First-principles data

Q: What does DFT (r2SCAN) give for ordered Hf0.5Zr4.5In (space group Amm2, orthorhombic)?
A: The net moment is 0.00 μB/atom.

Task: estimate the DD-r2SCANH with spin-orbit coupling result for ordered Sr0.2Ca0.8O (space group C2/m, monoclinic).
Answer: excess of the least direct gap over the band gap by DD-r2SCANH 0.32 eV

Q: What does DFT (r2SCAN) give for the (110) surface of Ga2SiS (space group I-42d)?
A: The ionization energy is 5.33 eV.

Task: estimate the r2SCAN+U result for Ba3NiO4 (space group R-3, rhombohedral).
Answer: shear modulus 34 GPa and Young's modulus 90 GPa